Computed values

[r²SCAN] Pd2PtCu [Cmcm, orthorhombic]: principal component of the electric field gradient at the platinum site = 3.54 ×10²¹ V/m², Pt quadrupolar asymmetry parameter ηQ = 0.18